Simulation summary

- bare Ta(110), Ru atom (in ORu; bonded to O, and to 2 Ta of the surface) of reacted RuO4 (split into ORu (on Ta) and 3 × O (on Ta)), coverage 0.81 per nm²: r2SCAN ΔSCF on r2SCAN+rVV10 geometries (remark: its lab check passed, but had no case like this; its calibration, in a metal, may not carry over; other products may be lower; less sure for a transition metal in a compound) binding energy of the Ru 3d5/2 photoemission line (zero at the Fermi level, calibrated using one measured line) 279.02 eV
- adsorbate-free Ru(0001), surface Ru atom (bonded to 9 Ru, and to W of the adsorbate; 0.1 Å below the adsorbate-free surface's top heavy atom) beside intact adsorbed W(NtBu)2(NMe2)2, at a coverage of 0.63/nm²: RPBE ΔSCF on r2SCAN+rVV10 geometries (remark: its lab check passed, but had no case like this; partly dissociated, with a bond stretched by over 18%; at best metastable, as a reacted form is lower) binding energy of the Ru 3d5/2 photoemission line (zero at the Fermi level, calibrated using one measured line) 279.77 eV, Ru 3d5/2 BE shift from the substrate signal -0.23 eV